First-principles data

tetragonal intermetallic Pt2NiCu9 (P4/mmm) | SevenNet-0 (machine-learned potential) | bulk modulus: 162 GPa
tetragonal Li4SO (P4/mmm) | GGA-PBEsol | volume: 11.4 Å³ per atom
hexagonal WSiC2(11-20) surface (P6_3mc), 4.7 Å film | MACE-MPA-0 (machine-learned potential) | surface energy: 2.14 J/m²
2H-LiNbS2(11-20) surface, 6.7 Å film | GGA-PBE | electron affinity: 3.86 eV